Simulation summary

Within HSE06@PBE, the (10-11) surface of SrCd2As2 (P-3m1) (10.2 Å film) is found to have an ionization potential (IP) of 4.20 eV. A sheet of WMoS4 (Pmmn) (1 layer) was studied in r²SCAN+D3(BJ), where its ionization potential (IP) equals 6.02 eV. Within PBEsol+D3, the AlAs (110) surface (22.3 Å thick layer) is found to have an ionization potential (IP) of 5.26 eV. Experimentally, AlAs (F-43m) has an ionisation energy of 6 eV. Within PW91, the chalcopyrite ZnSiP₂ (110) surface (5.7 Å thick layer) is found to have an ionization potential (IP) of 5.53 eV.